First-principles data

Compound; Case; Functional; Remark; Reaction energy from total electronic energies [eV]; Gibbs free energy change at 200 °C for gaseous reactants and products each at 1 bar [eV]; Gibbs free energy change at 300 °C for gaseous reactants and products each at 1 bar [eV]; Gibbs free energy change at 400 °C for gaseous reactants and products each at 1 bar [eV]
reaction MoO2I2(g) + 3/2 N2H4(g) → Mo(s) + 3/2 N2(g) + 2 H2O(g) + 2 HI(g); -; r2SCAN+rVV10//rev-vdW-DF2; this method missed its lab check, putting depositions too far uphill; 0.32; -2.02; -2.43; -2.83
reaction of RuCl4 gas with 2 SiH4 gas to form solid ruthenium, 2 SiCl2(g) and 4 H2(g); -; rev-vdW-DF2; this method missed its lab check, putting depositions too far uphill; -2.32; -4.28; -4.65; -5.03
reaction Rh(C2H4)2(acac)(g) → Rh(s) + 7/2 C2H4(g) + 2 CO(g) + 1/2 H2(g); acac: acetylacetonate; rev-vdW-DF2; this method missed its lab check, putting depositions too far uphill; 3.66; -0.50; -1.27; -2.03
reaction Ir(EtCp)(cod)(g) + 81/2 H2O2(g) → Ir(s) + 15 CO2(g) + 51 H2O(g); cod: 1,5-cyclooctadiene; rev-vdW-DF2; this method missed its lab check, putting depositions too far uphill; -124.98; -141.98; -145.33; -148.60
reaction TiCpCl3(g) + 21/4 SiH3Cl(g) → TiSi2(s) + CpH(g) + 7/4 SiHCl3(g) + 3/2 SiCl2(g) + 13/2 H2(g); -; rev-vdW-DF2; this method missed its lab check, putting depositions too far uphill; 2.21; -0.39; -0.87; -1.36
the reaction MoF5(g) + 13/2 SiH3Cl(g) → MoSi2(s) + 5/4 SiF4(g) + 13/4 SiCl2(g) + 39/4 H2(g); -; optB88-vdW//rev-vdW-DF2; this method missed its lab check, putting depositions too far uphill; -2.75; -6.54; -7.23; -7.94
overall reaction Ni(CO)4(g) + 2 SiH3N(CH3)2(g) = NiSi2(s) + 2 HN(CH3)2(g) + 4 CO(g) + 2 H2(g); -; rev-vdW-DF2; this method missed its lab check, putting depositions too far uphill; 1.95; -1.15; -1.77; -2.38